First-principles data

[HSE06 hybrid DFT] monoclinic Cd2Si2AsN3 [C2, #5] (remark: doubtful: it includes the strain energy of another functional's geometry): enthalpy of mixing ΔH_mix from the I-42d end members CdSiAs2 and CdSiN2 = 136.5 meV per atom